intermetallic BaMnAl4 in Pmma | DFT-r2SCAN | resistivity times mean free path along worst axis: 207 ×10⁻¹⁶ Ω m²
intermetallic HfVPd6 in P4/mmm | DFT-r2SCAN | mean Bader charge (Hf): 1.84 e | mean Bader charge (V): 1.26 e | mean Bader charge (Pd): -0.52 e
trirutile cobalt antimonate | r2SCAN+U | bulk over shear modulus: 2.02 | longitudinal sound speed: 7.13 km/s | transverse sound speed: 3.89 km/s | mean sound speed: 4.34 km/s | Debye temperature: 576 K | minimum lattice thermal conductivity: 1.6 W/(m K)
Sc4Rh2PdAu in R-3m | DFT-r2SCAN (remark: metallic, and in good metals electrons carry most of the heat) | bulk over shear modulus: 3.40 | longitudinal sound speed: 4.76 km/s | transverse sound speed: 2.19 km/s | mean sound speed: 2.47 km/s | Debye temperature: 282 K | minimum lattice thermal conductivity: 0.75 W/(m K)
potassium thallium neptunium oxide KTl2Np3O12 in R-3m | DFT-r2SCAN | energy above hull: 71 meV/atom | cohesive energy: 5.25 eV/atom | density: 7.16 g/cm³ | formation energy with spin-orbit coupling: -2.378 eV/atom
titanium tungsten boride TiW2B2 in P4/mbm | DFT-r2SCAN | mean Bader charge (Ti): 1.32 e | mean Bader charge (W): 0.44 e | mean Bader charge (B): -1.10 e
emplectite (BiCuS2) | r2SCAN+rVV10 shifted to the HSE06 gap | calculated onset above band gap: 0.38 eV | onset of direct absorption at 10 per μm: 1.98 eV | direct absorption at 589 nm: 16 per μm | efficiency of an ideal solar cell 0.5 μm thick by direct absorption: 21.5 %
Nd2Co2SiC in Immm | DFT-r2SCAN | elastic constant (C44): 19.1 GPa | elastic constant (C55): 23.4 GPa | elastic constant (C66): 55.7 GPa